Simulation summary

compound, space group, system, theory, remark, vacuum work function [eV]
CuInSn, P42/mmc, "(101) surface, 7.3 Å film", r²SCAN, -, 4.2
HfIrCuAl, "F-43m, cubic", "(110) face, film 4.4 angstroms in thickness", vdW-DF-cx, -, 3.7
Mg6Pt5Ag, -, "(001) film, t_film ≈ 14 Å, surface ∥ parent {101}_tet, In replacing the outermost Mg", optB88-vdW, -, 4.6
ZrNiAuAl, P-3m1, "(10-10) surface, 14.7 Å film", r²SCAN+rVV10, -, 3.9
RhCo, "P-3m1, trigonal", "(10-10) face, film 9.0 angstroms in thickness", r²SCAN, doubtful, 4.7
Co8Al, "I4/mmm, tetragonal", "(101) face, film 9.4 angstroms in thickness", r²SCAN+rVV10, -, 4.5
NaBa2RuO6, Fm-3m, "(110) surface, 11.6 Å film", r²SCAN, -, 4.7
Zr2Ti3Ge4, P21/c, "(010) surface, 10.3 Å film", HSEsol, -, 3.3
MnCo5, "P4/mmm, tetragonal", "(101) face, film 9.5 angstroms in thickness", GGA-PBEsol, doubtful, 4.6
NbWMo3, "I4mm, tetragonal", "(110) face, film 6.7 angstroms in thickness", r²SCAN, -, 4.7
Zr4CoPd, "P4/mcc, tetragonal", "(101) face, film 8.2 angstroms in thickness", r²SCAN+rVV10, -, 3.6
Ir3Rh2, "I4/mmm, tetragonal", "(110) face, film 7.6 angstroms in thickness", HSE, -, 5.6
Pd4Au, "Immm, orthorhombic", "(001) face, film 20.8 angstroms in thickness", r²SCAN, -, 4.9
Cu2AlTeSe2, Cmc21, "(100) surface, 11.8 Å film", GGA-PBEsol, -, 5.4
Ta5Pt, "Cmmm, orthorhombic", "(100) face, film 10.0 angstroms in thickness", rMS-RPBEl, -, 3.8
MoCo5Pt6, "Immm, orthorhombic", "(001) face, film 5.7 angstroms in thickness", GGA-PBEsol, -, 5.1